Calculated properties

rev-vdW-DF2//r²SCAN+rVV10 predicts that the reaction Si2Cl6 → SiCl3* + SiCl3* (dissociative adsorption; SiCl3 = trichlorosilyl) on bare (10-10) surface of wurtzite ZnO (cell cross-section 1.34 nm² parallel to the surface) (remark: not checked against measurements) has an adsorption energy of the reactant before it reacts (negative values mean binding) of -1.89 eV and a reaction energy ΔE, separated reactants → product of -2.56 eV. r²SCAN+rVV10 gives the reaction Si2Cl6(g) → SiCl3* + SiCl3* (dissociative adsorption; SiCl3 goes to the Ge rest atom and SiCl3 to the Ge adatom) at an adatom and the nearest rest atom (bare Ge and bare Ge) on clean Ge(111)-2×2 with adatoms (1.66 nm² cell) (remark: not checked against measurements) an adsorption energy of the reactant before it reacts (negative values mean binding) of -0.52 eV and a reaction energy ΔE, separated reactants → product of -1.71 eV. ωB97M-V//r²SCAN+rVV10 predicts that the reaction O-Cu(dmap)* + N2H4 → O-Cu(NHNH2)* + Hdmap (co-reactant's ligand exchange; following O-H* + Cu(dmap)2 → O-Cu(dmap)* + Hdmap; the grafted Cu is bonded to one O and one OH of the surface; dmap = 1-dimethylamino-2-propoxo) on α-cristobalite SiO2(101) with single silanols (one OH per surface Si) at 4.9 per nm² (cell cross-section 1.63 nm² parallel to the surface) (remark: not checked against measurements; the reference surface relaxed to a lower form) has an adsorption energy of the reactant before it reacts (negative values mean binding) of -0.92 eV, an overall reaction energy, from separated reactants to separated products of 1.17 eV, a reaction energy at the most stable site found, from separated reactants to separated products of 0.80 eV, an energy of the adsorbed products relative to the separated reactants, before desorption of 0.24 eV and a desorption energy of the gaseous product of 0.93 eV. ωB97M-V//r²SCAN+rVV10 with a CCSD(T) cluster correction gives the ligand transfer F* + In(CH3)3 → CH3* + InF(CH3)2, which hands CH3 to a top Si atom (originally bonded to 3 N and 1 F) on F/NH-terminated β-Si3N4(0001) (6.0 F/nm², 6.0 NH/nm²) (simulation cell with a 1.50 nm² cross-section parallel to the surface) (remark: not checked against measurements) a ΔE_ads before reaction (negative if bound) of -0.59 eV, a net reaction energy including product desorption, relative to the separated reactants of 0.48 eV, a ΔE from separated reactants to adsorbed products, prior to desorption of -0.30 eV and a product desorption energy of 0.78 eV. RPBE//r²SCAN+rVV10 predicts that the etch step COF2(g) → COF (on 2 Si) + F (on 1 Si) (COF2 breaking its C-F bond) on clean Si(100)-p(2×2) with buckled dimers (simulation cell with a 1.18 nm² cross-section parallel to the surface) (remark: not checked against measurements; the adsorbed state is a chemically bound adduct; the path starts from an adduct) has a ΔE_ads before reaction (negative if bound) of -0.77 eV. ωB97M-V//r²SCAN+rVV10 gives the reaction O-H* + Co(iPr-amd)2 → O-Co(iPr-amd)* + HiPr-amd (first ligand exchange; iPr-amd = N,N'-diisopropylacetamidinato) on hydroxylated α-Al2O3(0001), with 15.3 bridging OH per nm² (1.37 nm² cell) (remark: not checked against measurements; a bond of the adsorbed molecule has already changed) an adsorption energy of the reactant before it reacts (negative values mean binding) of -1.47 eV. rev-vdW-DF2//r²SCAN+rVV10 predicts that the reaction B(CH3)3(g) → B(CH3)2* + CH3* (dissociative adsorption) at two neighbouring top atoms (bare C and bare C) on otherwise H-covered diamond(111) (0.88 nm² cell) (remark: not checked against measurements; a structure isn't fully relaxed; its electronic state is in doubt) has an adsorption energy of the reactant before it reacts (negative values mean binding) of -0.74 eV and a reaction energy ΔE, separated reactants → product of -2.46 eV. RPBE//r²SCAN+rVV10 gives the ligand transfer F* + Sn(acac)2 → acac* + SnF(acac), which hands acac to the added Zr atom (originally bonded to 6 F) on (100) surface of β-ZrF4 with one ZrF4 unit added (simulation cell with a 1.54 nm² cross-section parallel to the surface) (remark: not checked against measurements; crowded by its periodic images) a ΔE_ads before reaction (negative if bound) of -0.36 eV. RPBE//r²SCAN+rVV10 predicts that the etch step SOCl2(g) → Cl (on 2 La) + SOCl (on 1 La and 1 O), with the surface's La-O formed (SOCl2 breaking its S-Cl bond) on unpassivated hexagonal La2O3(0001) (computational cell spanning 1.20 nm² in the surface plane) (remark: not checked against measurements; the adsorbed state is a chemically bound adduct; the path starts from an adduct) has a ΔE_ads prior to reaction (< 0 when bound) of 0.01 eV.